Calculated properties

With PBE0-D3(BJ)//ωB97X-D3(BJ), we obtain for the gas-phase dissociative electron attachment e⁻ + AlBr3(NCMe) → AlBr2(NCMe) + Br⁻ (NCMe: acetonitrile) (remark: not checked against measurements) a thermochemical threshold at 0 K of 1.16 eV.
Calculations on a surface In atom (bonded to 4 O, and to F of the adsorbate; 1.4 Å below the adsorbate-free surface's top heavy atom) beside intact adsorbed SiF4 on amorphous InGaZnO4 with 6.9 OH per nm² (coverage 0.86 per nm²) with HSE06 ΔSCF on r²SCAN+rVV10 geometries (remark: its lab check passed, but had no case like this; one small patch, and a learned potential made the glass; the surface is metastable, as it has a lower form; a bond of the surface opens) yield a binding energy offset of the indium 3d5/2 photoemission peak from the substrate's own peak of 1.17 eV.